First-principles data

With DFT (r2SCAN), we obtain for W2OsN (P4/nmm) a formation energy of 0.03 eV atom⁻¹.
Calculations on AgVS2 (P63/mmc) with r2SCAN+rVV10 yield a formation energy of -0.83 eV atom⁻¹.
Calculations on BaNiC2 (P4_1) with r2SCAN+rVV10 yield a formation energy of -0.10 eV atom⁻¹.
With DFT (r2SCAN), we obtain for Tb2MgGe2 (P4/mbm) a formation energy of -0.89 eV atom⁻¹.
With DFT (r2SCAN), we obtain for ScHfPS2 (P3m1) a formation energy of -1.72 eV atom⁻¹.
With DFT (r2SCAN), we obtain for LuScTe2 (R-3m) a formation energy of -1.25 eV atom⁻¹.
Calculations on NaAgZn4Sc2O8 (P6_3/mmc) with DFT (r2SCAN) yield a formation energy of -2.22 eV atom⁻¹.
Calculations on D019 ZrNi3 with DFT (r2SCAN) yield a formation energy of -0.44 eV atom⁻¹.
With r2SCAN+rVV10, we obtain for Ti3Sn (Pm-3m) a formation energy of -0.32 eV atom⁻¹.
With r2SCAN+rVV10, we obtain for CuBe2BSe4 (I-42m) a formation energy of -0.56 eV atom⁻¹.
With DFT (r2SCAN), we obtain for Sc3CdN (Pm-3m) a formation energy of -1.12 eV atom⁻¹.
Calculations on Ba4Pb4Ti3Nb4O24 (Cm) with hybrid DFT (HSE06) yield a formation energy of -2.65 eV atom⁻¹.
Calculations on BaMgZn12 (Fm-3c) with DFT (r2SCAN) yield a formation energy of -0.18 eV atom⁻¹.
Calculations on baddeleyite-type NbON (P2_1/c) with hybrid DFT (HSE06) yield a formation energy of -1.84 eV atom⁻¹.
With r2SCAN+U, we obtain for NiPd3O4 (Pmmm) a formation energy of -0.73 eV atom⁻¹.
With DFT (r2SCAN), we obtain for ordered Sn0.5Ge0.5Te (R3m) a formation energy of -0.13 eV atom⁻¹.